monoclinic HfO₂, C replacing O paired with Cu at an interstitial site, charge 0, spin 1/2, on the O site with 4 Hf at a mean 2.20 Å, about C1 symmetry, nucleus: O with 3 Hf at 2.04 to 2.14 Å, 2.65 Å from the atom with the most spin
functional: HSE06 hybrid DFT
net p-electron spin within the atom's projector augmented-wave sphere: 0.023 electrons

MgO (Fm-3m), B on Mg's site next to Na on Mg's site, charge +1, spin 1/2, about C1 symmetry, nucleus: O with 6 Mg at 2.10 to 2.17 Å, 2.68 Å from the atom with the most spin
functional: HSE06 hybrid DFT
net p-electron spin within the atom's projector augmented-wave sphere: 0.117 electrons